DFT results

According to r2SCAN+rVV10, Br₆GeMgRb₂ [Fm-3m] has a mean energy of the filled bromine 4p states measured from the valence band edge of -1.92 eV.
According to r2SCAN+rVV10, Al₃As₅Ba₃ [R-3c] has a mean energy of the filled arsenic 4p states measured from the valence band edge of -2.05 eV.
At the r2SCAN+rVV10 level, In2Te2S [C2/m] shows a mean energy of the filled tellurium 5p states measured from the valence band edge of -1.85 eV, a number of electrons in occupied 3p states per S atom of 4.7 and a mean energy of the filled sulfur 3p states measured from the valence band edge of -1.98 eV.
At the r2SCAN+rVV10 level, Cs₂NbS₂Te [C2/m] shows a mean energy of the filled tellurium 5p states measured from the valence band edge of -1.68 eV, a number of electrons in occupied 3p states per S atom of 4.7 and a mean energy of the filled sulfur 3p states measured from the valence band edge of -3.01 eV.
According to r2SCAN+rVV10, AcSc₂Se₆Tl₃ [C2/m] has a mean energy of the filled actinium 5f states measured from the valence band edge of -2.65 eV, a number of electrons in occupied 4p states per Se atom of 4.7 and a mean energy of the filled selenium 4p states measured from the valence band edge of -2.70 eV.
At the r2SCAN+rVV10 level, Ag₂Br₂ITl [P2₁/m] shows a mean energy of the filled iodine 5p states measured from the valence band edge of -2.07 eV, a number of electrons in occupied 4p states per Br atom of 5.5 and a mean energy of the filled bromine 4p states measured from the valence band edge of -1.83 eV.
According to r2SCAN+rVV10, Cs₂Cu₂HfSe₄ [C222] has a mean energy of the filled selenium 4p states measured from the valence band edge of -2.50 eV.
At the DFT-r2SCAN level, CaCuLuSSe₂ [Cmcm] shows a mean energy of the filled selenium 4p states measured from the valence band edge of -2.79 eV, a number of electrons in occupied 3p states per S atom of 5.0 and a mean energy of the filled sulfur 3p states measured from the valence band edge of -3.72 eV.
At the r2SCAN+rVV10 level, CsRbS₂SiTe [C2/m] shows a mean energy of the filled tellurium 5s states measured from the valence band edge of -9.80 eV, a number of electrons in occupied 5p states per Te atom of 4.8, a mean energy of the filled tellurium 5p states measured from the valence band edge of -1.02 eV, a number of electrons in occupied 3p states per S atom of 4.9 and a mean energy of the filled sulfur 3p states measured from the valence band edge of -2.60 eV.
According to r2SCAN+rVV10, HgAlTeI [P3m1] has a mean energy of the filled tellurium 5p states measured from the valence band edge of -2.53 eV, a number of electrons in occupied 5p states per I atom of 5.3 and a mean energy of the filled iodine 5p states measured from the valence band edge of -1.66 eV.
According to r2SCAN+rVV10, ClGaS [Pmn2₁] has a mean energy of the filled chlorine 3p states measured from the valence band edge of -1.41 eV.
At the r2SCAN+U+rVV10 level, TlVI4 [P-1] shows a mean energy of the filled iodine 5p states measured from the valence band edge of -2.32 eV.
At the r2SCAN+rVV10 level, AgIn₂SbTe₂ [I-4m2] shows a mean energy of the filled tellurium 5p states measured from the valence band edge of -2.71 eV.
According to r2SCAN+rVV10, CsCdCmTe₃ [Cmcm] has an ε_5f − E_VBM (Cm, occupied states) of -3.16 eV, a number of electrons in occupied 5s states per Te atom of 1.8, a mean energy of the filled tellurium 5s states measured from the valence band edge of -10.34 eV, a number of electrons in occupied 5p states per Te atom of 4.8 and a mean energy of the filled tellurium 5p states measured from the valence band edge of -1.68 eV.
At the r2SCAN+rVV10 level, CsI₃In₂ [C2/c] shows a mean energy of the filled iodine 5p states measured from the valence band edge of -2.08 eV.
According to r2SCAN+rVV10, Cd₂SiTe₄ [I-42m] has a mean energy of the filled tellurium 5p states measured from the valence band edge of -1.99 eV.